First-principles data

At the r2SCAN level, the (11-20) surface of Ca2LaAg2Ge2 [R-3m] (9.1 Å film) shows an E_surf of 0.93 J/m^2.
At the PBEsol level, VGe₂ (100) [I4/mmm] (9.7 Å thick film) shows an E_surf of 2.04 J/m^2.
At the vdW-DF-cx level, Sc₆Ru₅Co (001) [Immm] (13.4 Å thick film) (remark: doubtful: it includes the strain energy of another functional's geometry) shows an E_surf of 2.29 J/m^2.
At the r2SCAN level, Ca₂PdCuAl₄ (010) [Amm2] (6.2 Å thick film) shows an E_surf of 1.33 J/m^2.
According to vdW-DF3-opt1, RbBi₂Br₇ (110) [P-1] (12.7 Å thick film) (remark: doubtful: it includes the strain energy of another functional's geometry) has an E_surf of 0.30 J/m^2.
At the PBEsol level, Sc₄Ga₂O (100) [I4/mmm] (4.2 Å thick film) shows an E_surf of 1.35 J/m^2.
At the r2SCAN level, Nb₃Ga₂C (001) [P4₁32] (7.0 Å thick film) shows an E_surf of 2.55 J/m^2.
At the HISS level, W₃Mo₂Ni (010) [Amm2] (4.8 Å thick film) (remark: doubtful: it includes the strain energy of another functional's geometry) shows an E_surf of 3.69 J/m^2.
According to HSE06, the (010) surface of BaPtBi3 [Pmn21] (19.6 Å film) (remark: doubtful: it includes the strain energy of another functional's geometry) has an E_surf of 0.28 J/m^2.
At the r2SCAN level, CsK₂Au₂ (100) [Cmc2₁] (10.3 Å thick film) shows an E_surf of 0.22 J/m^2.
At the N12 level, NiAuSn₃ (001) [P2₁/c] (8.4 Å thick film) (remark: doubtful: it includes the strain energy of another functional's geometry) shows an E_surf of 0.57 J/m^2.
According to HSE06, Hf₂Au₂In (101) [P4₂/mnm] (10.2 Å thick film) (remark: doubtful: it includes the strain energy of another functional's geometry) has an E_surf of 1.57 J/m^2.